r²SCAN predicts that LaRuSi (lanthanum ruthenium silicide) in P4/nmm, #129 has a r2SCAN square-wire resistivity ρ (w = 8 nm, T = 300 K, any SOC correction included) of 54.4 μΩ-cm, a τ_Drude (300 K, r2SCAN, SOC-corrected where applicable) of 7.4 fs, a phonon-limited resistivity at 77 K from the Ziman formula (r2SCAN, including any spin-orbit correction) of 9.76 μΩ-cm, a Drude plasma energy at the r2SCAN level, with any correction for the spin-orbit interaction of 3.53 eV, a temperature coefficient of the phonon-limited resistivity at 300 K (r2SCAN, with any spin-orbit correction) of 0.358 % per K and an electrical resistivity anisotropy ratio (max/min) of 1.34.
r²SCAN predicts that ZrNb3 in Immm has a r2SCAN square-wire resistivity ρ (w = 8 nm, T = 300 K, any SOC correction included) of 43.2 μΩ-cm, a τ_Drude (300 K, r2SCAN, SOC-corrected where applicable) of 2.5 fs, a phonon-limited resistivity at 77 K from the Ziman formula (r2SCAN, including any spin-orbit correction) of 8.51 μΩ-cm, a Drude plasma energy at the r2SCAN level, with any correction for the spin-orbit interaction of 6.65 eV, a temperature coefficient of the phonon-limited resistivity at 300 K (r2SCAN, with any spin-orbit correction) of 0.350 % per K and a r2SCAN electrical resistivity anisotropy ratio (max/min, including any SOC correction) of 1.33.
r²SCAN predicts that Y₃InN₂ (yttrium indium nitride) in P6₃/mmc, #194 has a r2SCAN square-wire resistivity ρ (w = 8 nm, T = 300 K, any SOC correction included) of 35.9 μΩ-cm, an electron mean free time in the Drude model at 300 K of 9.2 fs, a phonon-limited resistivity at 77 K from the Ziman formula (r2SCAN, including any spin-orbit correction) of 6.90 μΩ-cm, an unscreened plasma frequency ω_p from the r²SCAN functional of 3.89 eV, a temperature coefficient of the phonon-limited resistivity at 300 K (r2SCAN, with any spin-orbit correction) of 0.360 % per K and a r2SCAN electrical resistivity anisotropy ratio (max/min, including any SOC correction) of 16.02.
r²SCAN predicts that SrCoSi (strontium cobalt silicide) in P4/nmm, #129 has a r2SCAN square-wire resistivity ρ (w = 8 nm, T = 300 K, any SOC correction included) of 27.2 μΩ-cm, a τ_Drude (300 K, r2SCAN, SOC-corrected where applicable) of 25.6 fs, a phonon-limited resistivity at 77 K from the Ziman formula (r2SCAN, including any spin-orbit correction) of 2.43 μΩ-cm, an unscreened plasma frequency ω_p from the r²SCAN functional of 3.29 eV, a temperature coefficient of the phonon-limited resistivity at 300 K (r2SCAN, with any spin-orbit correction) of 0.381 % per K and a r2SCAN electrical resistivity anisotropy ratio (max/min, including any SOC correction) of 1.32.
r²SCAN gives Sc₂ZrN₃ (scandium zirconium nitride) in Immm, #71 a r2SCAN square-wire resistivity ρ (w = 8 nm, T = 300 K, any SOC correction included) of 22.3 μΩ-cm, a τ_Drude (300 K, r2SCAN, SOC-corrected where applicable) of 13.8 fs, a resistivity due to phonon scattering at 77 K, calculated with Ziman's formula of 0.42 μΩ-cm, a Drude plasma energy at the r2SCAN level, with any correction for the spin-orbit interaction of 5.62 eV, a temperature coefficient of the phonon-limited resistivity at 300 K (r2SCAN, with any spin-orbit correction) of 0.514 % per K and a r2SCAN electrical resistivity anisotropy ratio (max/min, including any SOC correction) of 1.13.
r²SCAN predicts that Sc2Nb3Si3 in Cmcm (spin-orbit: if heavy) has a r2SCAN square-wire resistivity ρ (w = 8 nm, T = 300 K, any SOC correction included) of 71.0 μΩ-cm.
r²SCAN gives alpha-yttrium trialuminide a r2SCAN square-wire resistivity ρ (w = 8 nm, T = 300 K, any SOC correction included) of 15.8 μΩ-cm, a τ_Drude (300 K, r2SCAN, SOC-corrected where applicable) of 16.1 fs, a resistivity due to phonon scattering at 77 K, calculated with Ziman's formula of 1.70 μΩ-cm, a Drude plasma energy at the r2SCAN level, with any correction for the spin-orbit interaction of 4.45 eV, a temperature coefficient of the phonon-limited resistivity at 300 K (r2SCAN, with any spin-orbit correction) of 0.392 % per K and a r2SCAN electrical resistivity anisotropy ratio (max/min, including any SOC correction) of 2.48.
r²SCAN gives intermetallic Ti₃Nb₂Mo in P2₁/m, #11 a r2SCAN square-wire resistivity ρ (w = 8 nm, T = 300 K, any SOC correction included) of 62.7 μΩ-cm, a τ_Drude (300 K, r2SCAN, SOC-corrected where applicable) of 5.2 fs, a phonon-limited resistivity at 77 K from the Ziman formula (r2SCAN, including any spin-orbit correction) of 11.41 μΩ-cm, an unscreened plasma frequency ω_p from the r²SCAN functional of 3.59 eV, a temperature coefficient of the phonon-limited resistivity at 300 K (r2SCAN, with any spin-orbit correction) of 0.361 % per K and a r2SCAN electrical resistivity anisotropy ratio (max/min, including any SOC correction) of 1.75.
r²SCAN gives Sc₃AlB₄ (scandium aluminum boride) in P6̄m2, #187 (spin-orbit: if heavy) a r2SCAN square-wire resistivity ρ (w = 8 nm, T = 300 K, any SOC correction included) of 26.9 μΩ-cm.
r²SCAN gives NbVB₄ (niobium vanadium boride) in P6/mmm, #191 a r2SCAN square-wire resistivity ρ (w = 8 nm, T = 300 K, any SOC correction included) of 18.3 μΩ-cm, a τ_Drude (300 K, r2SCAN, SOC-corrected where applicable) of 10.7 fs, a phonon-limited resistivity at 77 K from the Ziman formula (r2SCAN, including any spin-orbit correction) of 0.64 μΩ-cm, a Drude plasma energy at the r2SCAN level, with any correction for the spin-orbit interaction of 6.60 eV, a phonon-limited TCR at 300 K of 0.466 % per K and a r2SCAN electrical resistivity anisotropy ratio (max/min, including any SOC correction) of 1.13.
r²SCAN predicts that Sc6S5 in C2/m has a r2SCAN square-wire resistivity ρ (w = 8 nm, T = 300 K, any SOC correction included) of 94.4 μΩ-cm, a τ_Drude (300 K, r2SCAN, SOC-corrected where applicable) of 12.9 fs, a phonon-limited resistivity at 77 K from the Ziman formula (r2SCAN, including any spin-orbit correction) of 7.58 μΩ-cm, a Drude plasma energy at the r2SCAN level, with any correction for the spin-orbit interaction of 2.44 eV, a temperature coefficient of the phonon-limited resistivity at 300 K (r2SCAN, with any spin-orbit correction) of 0.384 % per K and an electrical resistivity anisotropy ratio (max/min) of 1.08.
r²SCAN gives intermetallic ErCu₂Ga₂ in P4/nmm, #129 a r2SCAN square-wire resistivity ρ (w = 8 nm, T = 300 K, any SOC correction included) of 25.1 μΩ-cm, a τ_Drude (300 K, r2SCAN, SOC-corrected where applicable) of 8.2 fs, a phonon-limited resistivity at 77 K from the Ziman formula (r2SCAN, including any spin-orbit correction) of 2.96 μΩ-cm, a Drude plasma energy at the r2SCAN level, with any correction for the spin-orbit interaction of 6.27 eV, a phonon-limited TCR at 300 K of 0.349 % per K and a r2SCAN electrical resistivity anisotropy ratio (max/min, including any SOC correction) of 1.09.